transition-state theory on ωB97M-V//r2SCAN+rVV10 gives tetrakis(dimethylamido)titanium adsorbed on a full inhibitor layer of acetic acid (bound by AcOH + NH2* → C2H3O2* + NH3; 4.3 per nm²) on a-Si<sub>3</sub>N<sub>4</sub> with an areal density of 4.3 per nm² for NH<sub>2</sub> and 4.3 per nm² for NH (1.16 nm² surface unit cell, gas-phase pressure of 10 Pa) (remark: not checked against measurements; one patch of a glass that a learned potential made; the slab has a lower form; with estimated vibrations) a log10 of the equilibrium fractional coverage by the intact molecule, ignoring reactions (250 °C) of -6.2.

transition-state theory on ωB97M-V//r2SCAN+rVV10 predicts that H2 adsorbed on amorphous SiO2 with 4.1 OH per nm², carrying the product of O-H* + RuCpEt(CO)2 → O-Ru(C5H5)(CO)2* + C2H6 (1.45 nm² cell, gas at 10 Pa) (remark: not checked against measurements; one patch of a glass that a learned potential made; the precursor's own reaction is doubtful; the slab has a lower form) has a log10 of the equilibrium fractional coverage by the intact molecule, ignoring reactions (250 °C) of -7.9.

transition-state theory on optB88-vdW//r2SCAN+rVV10 predicts that tricarbonyl(1,3-cyclohexadiene)ruthenium adsorbed on a full inhibitor layer of butanethiol (bound by BuSH → C4H9S* + ½ H2; 5.7 per nm²), less one molecule per cell, on bare Ru(0001) surface (1.57 nm² surface unit cell, gas-phase pressure of 10 Pa) (remark: not checked against measurements; with estimated vibrations) has a log10 of the equilibrium fractional coverage by the intact molecule, ignoring reactions (250 °C) of -8.7.

transition-state theory on optB88-vdW//r2SCAN+rVV10 predicts that bis(cyclopentadienyl)dimethylhafnium adsorbed on a full inhibitor layer of butanal (bound by butanal → C4H7O* + ½ H2; 4.0 per nm²) on bare W(110) (1.48 nm² cell, gas at 10 Pa) (remark: not checked against measurements; with estimated vibrations) has a log10 of the equilibrium fractional coverage by the intact molecule, ignoring reactions (250 °C) of -8.6.